Simulation summary

| compound | symmetry | system | theory | remark | formation energy [eV] |
|---|---|---|---|---|---|
| NbW | P4/nmm | neutral Nb-on-W antisite, 32-atom cell, W-rich | MACE-MPA-0 (machine-learned potential) | - | 0.11 |
| tetragonal La₂Zn₄Ga₃Sn intermetallic | P4̄m2 | neutral Bᵢ center, 30-atom cell, μi = μi(pure element) | HSE | doubtful: it includes the strain energy of another functional's geometry | 3.17 |